Computed values

compound & space group & system & theory & lowest ω_opt(Γ) (< 0 if imaginary) [cm^-1] \\
\hline
Ni5InTe & P4/mmm & - & HSE & 99.87 \\
PdPtTa2 & Cmmm & (001)-plane biaxial strain: +0.5% & optB88-vdW & 60.73 \\
MnPt5 & Cmmm & (010)-plane biaxial strain: -2% & PET-OMat-S (machine-learned potential) & 86.49 \\
CuLi4Si & P4/mmm & - & GGA-PBEsol & 80.98 \\
Pd2SrZr & P4/mmm & -1.5% equibiaxial strain in (001), other strain components zero & r²SCAN & 67.55 \\
La3Sn & I4/mmm & - & PET-OMAD-S (machine-learned potential) & 51.52 \\
CaScPt2Zn & I-4m2 & - & HSE & 86.03 \\
ordered Ga0.6Al0.4As0.2Sb0.8 & Imm2 & uniaxial [010] strain of -0.75% & GGA-PBEsol & 44.03 \\